{"formula": "tetragonal CuAlS2(103)/tetragonal CuGaS2(103) stack, fit 4", "xc": "r2SCAN+rVV10", "work of separation [J/m²]": 2.00, "shortest interatomic distance across the interface [angstrom]": 2.26, "interfacial dipole [eV]": 0.58}
{"formula": "Cr(110) on top of Mg-ended cubic perovskite-structured KMgF3(001)", "xc": "r2SCAN+rVV10", "remark": "this method failed a lab check: a work of adhesion's change between two substrates", "work of separation [J/m²]": 0.55, "adhesion work (no more than twice the surface energy of the metal) [J/m²]": 0.55, "contact angle [deg]": 146}
{"formula": "cubic RhSi(110)/orthorhombic LaYO3(100) stack", "xc": "r2SCAN+rVV10", "remark": "this method failed a lab check: work of separation", "work of separation [J/m²]": 1.61}
{"formula": "tetragonal Si3Ge(112) [diamond structure (110)]/tetragonal InGaSb2(100) [zincblende (110)] stack", "xc": "r2SCAN+rVV10", "work of separation [J/m²]": 1.50, "shortest interatomic distance across the interface [angstrom]": 2.38, "interfacial dipole [eV]": 0.49}